At the the relaxation of a second structure type (r2SCAN) level, ZB indium arsenide (type: rock salt) shows a ΔV/V0 (original phase → B1) of -19.4 % and a DFT bandgap shift ΔEg on going to the rocksalt phase of -0.08 eV.